Computed values

(10$\bar{1}$0)-oriented Ti$_{2}$InN MAX phase surface, 5.3 Å thick
functional: r²SCAN
E$_{surf}$: 2.09 J/m2

(001)-oriented MgAu$_{8}$Al$_{2}$ surface (space group C2/m, no. 12), 12.4 Å thick
functional: GGA-PBEsol
E$_{surf}$: 1.17 J/m2

(11$\bar{2}$0)-oriented Pt$_{3}$Ni$_{4}$ surface (space group R3m, no. 160), 6.6 Å thick
functional: r²SCAN
E$_{surf}$: 2.12 J/m2

(11$\bar{2}$0)-oriented KRhTe$_{2}$ surface (space group R3m, no. 160), 4.1 Å thick
functional: r²SCAN
E$_{surf}$: 0.46 J/m2

(101)-oriented ZrCd surface (space group P4/nmm, no. 129), 8.7 Å thick
functional: PET-OMAD-S (machine-learned potential)
E$_{surf}$: 1.42 J/m2

LiIO3 (space group P63), (10-10) surface, 18.7 Å film
functional: GGA-PBEsol
E$_{surf}$: 0.47 J/m2

(110)-oriented Pb$_{2}$SSe surface (space group P4/nmm, no. 129), 12.3 Å thick
functional: HSE
E$_{surf}$: 0.12 J/m2

(100)-oriented LaIr$_{2}$SnSb surface (space group P4/nmm, no. 129), 8.8 Å thick
functional: HISS+SOC
remark: doubtful: it includes the strain energy of another functional's geometry
E$_{surf}$: 1.21 J/m2